Computed values

Calculations on the (10-10) Sc2RuAl3 surface (P63/mmc) (9.1 Å film) with r²SCAN yield a mean distance to the nearest neighbour of 2.733 Å, a distance between the film's outermost nuclei of 7.729 Å and a shortest distance between two atoms of 2.575 Å.

With HSE, we obtain for the (10-11) CoAs2O6 surface (P-31m) (12.1 Å film) (remark: not the ground state) a mean distance to the nearest neighbour of 1.821 Å, a distance between the film's outermost nuclei of 11.26 Å and a shortest distance between two atoms of 1.683 Å.

Calculations on the (010) TiRh6Al5 surface (Cmmm) (6.3 Å film) with r²SCAN yield a mean distance to the nearest neighbour of 2.564 Å, a distance between the film's outermost nuclei of 4.315 Å and a shortest distance between two atoms of 2.528 Å.

Calculations on a (11-20) film of Sr2LaTe3 (about 9 Å thick ({110} on the underlying cubic axes), with Ca for the outermost Sr) with GGA-PBEsol yield a mean distance to the nearest neighbour of 3.123 Å, a height between the outermost atoms of 7.128 Å and a distance from a replaced site to the nearest atom of the rest of the film of 3.017 Å.

Calculations on the (100) Cs2PbF2Cl2 surface (I4/mmm) (7.3 Å film) with HSE yield a mean distance to the nearest neighbour of 2.795 Å, a distance between the film's outermost nuclei of 4.826 Å and a shortest distance between two atoms of 2.320 Å.

With r²SCAN, we obtain for the (101) Mg4HfAg5 surface (P4/mmm) (12.5 Å film) a mean distance to the nearest neighbour of 2.830 Å, a distance between the film's outermost nuclei of 12.26 Å and a shortest distance between two atoms of 2.781 Å.

Calculations on the (311) surface of RhIn2 (Fm-3m) (11.4 Å film) with r²SCAN yield a mean distance to the nearest neighbour of 2.659 Å, a distance between the film's outermost nuclei of 10.27 Å and a shortest distance between two atoms of 2.583 Å.

Calculations on the (10-10) surface of Mg5Y (R32) (9.6 Å film) with GGA-PBEsol yield a mean distance to the nearest neighbour of 3.132 Å, a distance between the film's outermost nuclei of 8.366 Å and a shortest distance between two atoms of 3.080 Å.

With r2SCAN+D3(BJ), we obtain for a sheet of SnZnSe2 (P63mc) (3 layers) a mean distance to the nearest neighbour of 2.546 Å, a height between the outermost atoms of 20.97 Å and a mean spacing of the layers of 8.058 Å.

With GGA-PBEsol, we obtain for a (10-10) film of ordered Ba0.5Sr0.5 (about 11 Å thick, with Eu for the outermost Ba) a mean distance to the nearest neighbour of 4.055 Å, a height between the outermost atoms of 8.247 Å and a distance from a replaced site to the nearest atom of the rest of the film of 3.959 Å.

Calculations on the (100) TiSnSb surface (Fddd) (8.2 Å film) with r²SCAN yield a mean distance to the nearest neighbour of 2.766 Å, a distance between the film's outermost nuclei of 6.880 Å and a shortest distance between two atoms of 2.693 Å.

Calculations on the (10-11) LaV6Sn6 surface (P6/mmm) (12.7 Å film) with GGA-PBEsol yield a mean distance to the nearest neighbour of 2.651 Å, a distance between the film's outermost nuclei of 11.77 Å and a shortest distance between two atoms of 2.372 Å.

With r2SCAN+D3(BJ), we obtain for a sheet of MoReS4 (Pc) (1 layer) a mean distance to the nearest neighbour of 2.377 Å, a height between the outermost atoms of 3.235 Å, a lattice constant a of 5.452 Å and a lattice constant b of 6.380 Å.

With HSE, we obtain for the (100) ordered Cs0.5Rb0.5BrF surface (I4mm) (6.2 Å film) a mean distance to the nearest neighbour of 2.475 Å, a distance between the film's outermost nuclei of 4.964 Å and a shortest distance between two atoms of 2.331 Å.

Calculations on a (0001) film of Mn2Bi3 (about 9 Å thick, with Ti for the outermost Mn) with GGA-PBEsol (remark: doubtful: the pseudopotential, basis or grid may have caused an error) yield a mean distance to the nearest neighbour of 2.480 Å, a height between the outermost atoms of 7.214 Å and a distance from a replaced site to the nearest atom of the rest of the film of 1.944 Å.

Calculations on the (100) surface of Ga3Al2P5 (C2) (17.2 Å film) with HSE yield a mean distance to the nearest neighbour of 2.355 Å, a distance between the film's outermost nuclei of 16.79 Å and a shortest distance between two atoms of 2.278 Å.

With r²SCAN, we obtain for the (010) Ba2HgAsSb surface (P21/m) (7.1 Å film) a mean distance to the nearest neighbour of 2.928 Å, a distance between the film's outermost nuclei of 5.298 Å and a shortest distance between two atoms of 2.595 Å.

With r²SCAN, we obtain for the (100) MoSi2-type Au2Al surface (10.0 Å film) a mean distance to the nearest neighbour of 2.662 Å, a distance between the film's outermost nuclei of 8.257 Å and a shortest distance between two atoms of 2.624 Å.

Calculations on the (101) surface of V5Cr4Zn (P4/mmm) (8.6 Å film) with r²SCAN yield a mean distance to the nearest neighbour of 2.379 Å, a distance between the film's outermost nuclei of 7.641 Å and a shortest distance between two atoms of 2.249 Å.

Calculations on the (010) Pd5Au2Zn2 surface (C2/m) (4.0 Å film) with r²SCAN yield a mean distance to the nearest neighbour of 2.603 Å, a distance between the film's outermost nuclei of 2.317 Å and a shortest distance between two atoms of 2.543 Å.

With HSE, we obtain for the (010) surface of NaGaO2 (Pna21) (3.6 Å film) a mean distance to the nearest neighbour of 1.869 Å, a distance between the film's outermost nuclei of 2.123 Å and a shortest distance between two atoms of 1.722 Å.

Calculations on the (10-11) Ni3Si4 surface (R-3m) (9.3 Å film) with r²SCAN yield a mean distance to the nearest neighbour of 2.271 Å, a distance between the film's outermost nuclei of 7.706 Å and a shortest distance between two atoms of 2.226 Å.

With r²SCAN, we obtain for the (101) Pd3CuGa2 surface (P4/mmm) (11.7 Å film) a mean distance to the nearest neighbour of 2.574 Å, a distance between the film's outermost nuclei of 10.53 Å and a shortest distance between two atoms of 2.461 Å.

With r²SCAN, we obtain for the (001) surface of orthorhombic NiGe (Pnma) (8.6 Å film) a mean distance to the nearest neighbour of 2.335 Å, a distance between the film's outermost nuclei of 7.630 Å and a shortest distance between two atoms of 2.317 Å.